DFT results

rhombohedral Ga2RaBr6 [R3], isolated sheet, 1 monolayer by r2SCAN+D3(BJ)+SOC -> electron band mass 1.12 m₀
GaAl3AsPSb2 [Cm] by GGA-PBEsol -> electron band mass 0.13 m₀
orthorhombic SnInAgCuNi2 [Amm2] by LDA (remark: doubtful: it includes the strain energy of another functional's geometry) -> enthalpy of mixing ΔH_mix from the Amm2 end members Ni2CuAgIn2 and Ni2CuAgSn2 -21.40 meV/atom
hexagonal ZrHfN2 [P-6m2], C_N defect, with 25% carbon by LDA -> density of states within about 0.4 eV of the Fermi energy 0.264 states/eV per atom
tetragonal ZnAu2Sc2Mg3 [P-4m2], neutral V_Sc defect, cell size N_atoms = 32 by MS-B86bl -> density of states within about 0.4 eV of the Fermi energy 0.542 states/eV per atom
Nb2Te [C2/m], I substituting for Te (site 2 of 2), 1 in 12 by r2SCAN-L (remark: doubtful: it includes the strain energy of another functional's geometry) -> energy of substitution 1.04 eV
cubic Co4B6O13 [I-43m], Cu_Co defect, 1 in every 8 substituted by GGA-PBEsol (remark: not the ground state) -> net spin magnetization integrated over the cell 22 μB, largest local spin magnetic moment μ_spin 2.496 μB
Ti6Co7Al16 [Fm-3m], neutral Co-on-Ti antisite, 29-atom cell, from the pure elements by r²SCAN -> defect formation energy 0.67 eV
rocksalt SnTe, Na_Sn defect, 1 in every 16 substituted by SevenNet-l3i5 (machine-learned potential) -> energy of substitution -1.06 eV
tetragonal AlCuSe2 [P42/m], Cd_Cu defect, 1 in every 8 substituted by r2SCAN+D3(BJ)-ATM -> calculated width of the largest electronic gap close to EF 1.181 eV, calculated HOMO-LUMO energy gap ΔEHL 0.658 eV [experimental value: undoped AlCuSe2 (chalcopyrite, I-42d): band gap 2.7 eV (direct)]
rocksalt SnSe, Co_Sn defect, 1 in every 16 substituted by r²SCAN (remark: doubtful: the cells may differ in a second way, such as a distortion that only some of them made, so their differences needn't come from the stated change) -> energy of substitution 1.03 eV
SrNiGeN [P4/nmm], (100) surface, 5.6 Å film by GGA-PBEsol -> calculated Eg 0.00 eV